alpha-alumina, Bi atom occupying an Al lattice site, charge -1, spin 1/2, about C3 symmetry, nucleus: Bi with 3 O at 2.14 Å, part of the defect and with the most spin; DD-PBE0 on HSE06 geometries (remark: the isotropic part lacks core polarization); isotropic hyperfine constant a_iso of bismuth-209: -1303 MHz; anisotropic ²⁰⁹Bi hyperfine constant b (A∥ = a + 2b): 969 MHz